Computed values

[DFT-r2SCAN] PrRhAl (space group Pnma): bulk modulus = 98 GPa
[r²SCAN+rVV10] tetragonal SrAg₈Ga₄ (space group I4/mmm, #139): bulk modulus = 90 GPa
[r²SCAN+rVV10] ScZnIn2 (space group P4/mmm): bulk modulus = 78 GPa
[DFT-r2SCAN] hexagonal SrAs₂O₆ (space group P6₃/mcm, #193): bulk modulus = 125 GPa